Simulation summary

InN5Sc3Y (space group #8), neutral interstitial lithium (Li_i), 30-atom supercell, referenced to the pure elements by RPBE (remark: doubtful: it includes the strain energy of another functional's geometry) → E_f 2.79 eV
NaO2Sb (space group #15), neutral antimony monovacancy (VSb), 32-atom supercell, referenced to the pure elements by LAK (remark: doubtful: it includes the strain energy of another functional's geometry) → E_f 2.37 eV
ordered LiTa0.5Nb0.5O3 (space group #146), neutral tantalum-on-niobium antisite (TaNb), 40-atom supercell, referenced to the pure elements by optB88-vdW (remark: doubtful: it includes the strain energy of another functional's geometry) → E_f -0.84 eV
TaWMo2Se8 (space group Pmm2), neutral W-on-Mo antisite (site 1 of 2), 24-atom cell, from the pure elements by PBE+D3(BJ) → E_f 0.37 eV
ordered Hf0.5Zr0.25Ti0.25O2 (space group #6), neutral oxygen monovacancy (VO) (next to 3 Hf and 1 Zr), 24-atom supercell, referenced to the pure elements by RPBE (remark: doubtful: it includes the strain energy of another functional's geometry) → E_f 5.60 eV
CaO6PbTi2 (space group #25), neutral oxygen monovacancy (VO) (site 1 of 4), 30-atom supercell, referenced to the pure elements by GGA-PBEsol → E_f 5.58 eV
As2CaMg2 (space group #164), neutral calcium-on-magnesium antisite (CaMg), 30-atom supercell, referenced to the pure elements by GGA-PBE → E_f -0.20 eV
ordered GeS0.5Te0.5 (space group #160), neutral germanium-on-tellurium antisite (GeTe), 28-atom supercell, referenced to the pure elements by LDA (remark: doubtful: it includes the strain energy of another functional's geometry) → E_f 1.77 eV
Hf2N3Zr2 (space group #160), neutral zirconium monovacancy (VZr) (site 2 of 2), 28-atom supercell, referenced to the pure elements by r²SCAN (remark: doubtful: it includes the strain energy of another functional's geometry) → E_f 3.46 eV
half-Heusler AuSnY (space group #216), neutral tin-on-gold antisite (SnAu), 24-atom supercell, referenced to the pure elements by MACE-MPA-0 (machine-learned potential) → E_f 2.29 eV
CN4Ti5 (space group #12), neutral carbon-on-nitrogen antisite (CN) (site 2 of 2), 30-atom supercell, referenced to the pure elements by PET-OMAD-S (machine-learned potential) → E_f 1.84 eV
wurtzite SeZn (space group #186), neutral selenium monovacancy (VSe), selenium-rich, 36 atoms/cell by PET-OMat-S (machine-learned potential) → E_f 3.49 eV
SSeZr (space group #74), neutral selenium monovacancy (VSe), 24-atom supercell, referenced to the pure elements by r²SCAN → E_f 3.09 eV
NW (space group #194), neutral tungsten monovacancy (VW) (site 2 of 2), nitrogen-rich, 32 atoms/cell by GGA-PBEsol → E_f -1.97 eV
Pb2HfTiO6 (space group P4mm), neutral Hf interstitial, 30-atom cell, from the pure elements by GGA-PBE (remark: doubtful) → E_f 3.00 eV
MgO (space group Fm-3m), neutral Mg vacancy, 32-atom cell, O-rich by rev-vdW-DF2 → E_f 2.65 eV